{"compound": "LiCoF4", "space_group": "P21/c", "system": "element: Co", "method": "PBEsol+U+V (U and V by linear response)", "largest moment of an atom by PBEsol+U+V [μB]": 3.00}
{"compound": "Mn3O4", "space_group": "No. 141", "system": "element: Mn", "method": "PBEsol+U+V (U and V by linear response)", "largest moment of an atom by PBEsol+U+V [μB]": 4.07}
{"compound": "MnO6V5", "space_group": "No. 47", "system": "element: V", "method": "PBEsol+U+V (U and V by linear response)", "largest moment of an atom by PBEsol+U+V [μB]": 4.21}
{"compound": "C2CaMnO6", "space_group": "No. 148", "method": "PBEsol+U+V (U and V by linear response)", "largest moment of an atom by PBEsol+U+V [μB]": 4.30}
{"compound": "BaNi4O8", "space_group": "No. 166", "system": "element: Ni", "method": "PBEsol+U+V (U and V by linear response)", "largest moment of an atom by PBEsol+U+V [μB]": 1.66}
{"compound": "ahrensite (Fe2O4Si)", "system": "element: Fe", "method": "PBEsol+U+V (U and V by linear response)", "largest moment of an atom by PBEsol+U+V [μB]": 3.47}
{"compound": "inverse spinel CuFe2O4", "space_group": "No. 74", "system": "element: Fe", "method": "PBEsol+U+V (U and V by linear response)", "largest moment of an atom by PBEsol+U+V [μB]": 3.88}
{"compound": "F6Li2MnV", "space_group": "No. 146", "system": "element: V", "method": "PBEsol+U+V (U and V by linear response)", "largest moment of an atom by PBEsol+U+V [μB]": 4.19}
{"compound": "2H-BaCoO3", "system": "element: Co", "method": "PBEsol+U+V (U and V by linear response)", "largest moment of an atom by PBEsol+U+V [μB]": 1.22}
{"compound": "NiO2Sr", "space_group": "No. 63", "system": "element: Ni", "method": "PBEsol+U+V (U and V by linear response)", "largest moment of an atom by PBEsol+U+V [μB]": 0.00}
{"compound": "RaBaCoF6", "space_group": "I4mm", "method": "PBEsol+U+V (U and V by linear response)", "largest moment of an atom by PBEsol+U+V [μB]": 2.54}
{"compound": "Ac2NiPdO6", "space_group": "R-3", "system": "element: Ni", "method": "PBEsol+U+V (U and V by linear response)", "largest moment of an atom by PBEsol+U+V [μB]": 1.68}
{"compound": "BCl4I2W", "space_group": "No. 51", "system": "element: W", "method": "PBEsol+U+V (U and V by linear response)", "largest moment of an atom by PBEsol+U+V [μB]": 1.79}
{"compound": "Rb2CrVCl6", "space_group": "C2/m", "system": "element: V", "method": "PBEsol+U+V (U and V by linear response)", "largest moment of an atom by PBEsol+U+V [μB]": 3.46}
{"compound": "CoCs2F5", "space_group": "No. 123", "system": "element: Co", "method": "PBEsol+U+V (U and V by linear response)", "largest moment of an atom by PBEsol+U+V [μB]": 3.01}
{"compound": "Fe4K3S6", "space_group": "No. 12", "system": "element: Fe", "method": "PBEsol+U+V (U and V by linear response)", "largest moment of an atom by PBEsol+U+V [μB]": 3.48}